Computed values

| Crystal | System | Method | Remark | Result |
|---|---|---|---|---|
| fluorine incorporated interstitially at the coincidence phase boundary between (110)-oriented tetragonal WSi2 and Si-terminated, (111)-oriented cubic (3C) SiC | interfacial solute density of one atom per 0.71 nm², 4:9 surface cells in coincidence at 0.2°, SiC side strained by -1.7% and -2.5% | r²SCAN | not checked against measurements; an idealized interface, with no sites tried inside the SiC; includes a transfer of charge that parted faces wouldn't have | E_seg,FS (interstitial site in bulk WSi2, solute on the SiC fracture surface, negative if favourable) -8.66 eV |
| reaction Ir(hfac)(CO)2* + O* → Ir(CO)2* + CF3C(O)2CHC(CF3)O* on Ir(211) | hfac: hexafluoroacetylacetonate | harmonic transition-state theory on RPBE//rev-vdW-DF2 | the path may rise further; only an estimate, as no saddle converged | log10(kf/s⁻¹) at 200 °C, per site at unit coverages -3.4; log10(kf/s⁻¹) at 300 °C, per site at unit coverages -0.4; log10(kf/s⁻¹) at 400 °C, per site at unit coverages 1.8; 300 °C reverse rate constant per site at unit coverages, log10(k/s⁻¹) 1.3 |